Simulation summary

Calculations on ZrRhPdCo (#47) with HSE06 yield a N(E) within ~0.2 eV of E_F of 0.220 states/eV per atom, a spin polarization near the Fermi level of -67.81 % and a maximum atom-resolved spin moment of 1.939 μB.